Formula, Symmetry, Theory, Result
YAg4Al8, "I4/mmm, #139", r2SCAN, cell volume per atom 17.4 Å3/atom
Nb9MoO25, "C2, #5", HSE06, computed band gap 0.10 eV
C11H18N2Sn, "P-1, #2", r2SCAN+rVV10, conduction-band effective mass at 16° from [101] 3.2 m_0; conduction-band effective mass at 24° from [011] 5.2 m_0; m_n* at 26° to the bc-plane normal 11 m_0
Ti4MnAl3, "P4/mmm, #123", r2SCAN, cell volume per atom 15.4 Å3/atom